According to r²SCAN-L, Ag₄CuGaAs (space group P4/mmm) has an energy of formation of 0.12 eV per atom.

According to MACE-MPA-0 (machine-learned potential), Ni₃Sb (space group P6₃/mmc) has an energy of formation of -0.13 eV per atom. In experiments on Ni3Sb (δ, Pmmn), the formation enthalpy is -75.3 kJ/mol.

According to LDA, K₃CrMo₂O₆ (space group C2/m) (remark: not the ground state; doubtful: it includes the strain energy of another functional's geometry) has an energy of formation of -1.91 eV per atom.

At the GGA-PBEsol level, Ru2Pd4NiPtGe4 (space group I-42m) shows an energy of formation of -0.31 eV per atom.

At the r²SCAN+D3(BJ)-ATM+SOC level, SbAl₂B₂As₅ (space group R3m) (remark: doubtful: it includes the strain energy of another functional's geometry) shows an energy of formation of 0.07 eV per atom.

According to optB88-vdW, LaRhP (space group I41md) has an energy of formation of -1.30 eV per atom.

According to HSE, Ag2HgGeTe3S (space group Cm) has an energy of formation of -0.21 eV per atom.

According to PBEsol+D3(BJ), ordered MgSe₀.₄Te₀.₆ (space group R3m) (remark: doubtful: it includes the strain energy of another functional's geometry) has an energy of formation of -0.89 eV per atom.

At the rVV10 level, Fe₆Co₄NiPd (space group C2/m) (remark: doubtful: it includes the strain energy of another functional's geometry) shows an energy of formation of 0.06 eV per atom.

At the PET-MAD-S 1.6 (machine-learned potential) level, SnGe3Si6 (space group Imm2) shows an energy of formation of 0.04 eV per atom.

At the HSE level, ScTiP2 (space group I41/amd) (remark: doubtful: it includes the strain energy of another functional's geometry) shows an energy of formation of -1.42 eV per atom.

According to r²SCAN, CoAlSi (space group P21/m) has an energy of formation of -0.38 eV per atom.

According to PET-OMat-S (machine-learned potential), Hg3MgZn3Se7 (space group P1) has an energy of formation of -0.55 eV per atom.

According to MS1, ordered Zr₀.₅Hf₁.₅Ta (space group P4/mmm) has an energy of formation of 0.16 eV per atom.

According to GGA-PBEsol, ordered Hg₀.₃₇₅Zn₀.₆₂₅S (space group P3m1) has an energy of formation of -0.56 eV per atom.

At the r²SCAN+rVV10 level, PtNi₂Ga₃ (space group P4/mmm) shows an energy of formation of -0.41 eV per atom.

According to r²SCAN, SrHfO₃ (space group C2/m) (remark: doubtful: two programs disagree under PBEsol) has an energy of formation of -3.53 eV per atom. Experimentally, SrHfO3 (Pnma) has a formation enthalpy of -426.26 kcal/mol (298 K).

According to OFR2, L12 Cu₃Ag (space group Pm3̄m) has an energy of formation of 0.09 eV per atom.

At the GGA-PBEsol level, CrZrWN3 (space group P3m1) shows an energy of formation of -0.82 eV per atom.

At the vdW-DF-C09 level, GeHfO₃ (space group R3m) (remark: doubtful: it includes the strain energy of another functional's geometry) shows an energy of formation of -2.74 eV per atom.

According to PET-OMAD-S (machine-learned potential), Sr₂InSi (space group Amm2) has an energy of formation of -0.45 eV per atom.

At the MACE-MPA-0 (machine-learned potential) level, Sc₄SnO₂Se (space group P6̄m2) shows an energy of formation of -2.01 eV per atom.

At the r²SCAN level, LiYPtSi (space group F4̄3m) shows an energy of formation of -0.89 eV per atom.

At the GGA-PBEsol level, chalcopyrite CuAlS₂ shows an energy of formation of -0.84 eV per atom.

At the r²SCAN level, Sc₃Al (space group I4/mmm) shows an energy of formation of -0.23 eV per atom.

At the SCAN level, TaZr3C2N2 (space group P-6m2) (remark: doubtful: it includes the strain energy of another functional's geometry) shows an energy of formation of -1.34 eV per atom.

According to rVV10, PtSnS₂Te₂ (space group P3m1) (remark: doubtful: it relaxed to a cell whose proportions differ from the given one's by over 8%) has an energy of formation of -0.39 eV per atom.

At the r²SCAN level, In₂Al₄P₃Bi₃ (space group P3m1) shows an energy of formation of -0.20 eV per atom.

At the PET-OMat-S (machine-learned potential) level, TaNb₃Rh₄In₂ (space group Amm2) shows an energy of formation of -0.37 eV per atom.

At the r²SCAN level, FeRhPt₄ (space group Amm2) (remark: doubtful) shows an energy of formation of -0.14 eV per atom.

At the r²SCAN level, YNiAgZn (space group R3m) shows an energy of formation of -0.26 eV per atom.

According to r²SCAN, Ba₂AgAs (space group Fm3̄m) has an energy of formation of -0.87 eV per atom.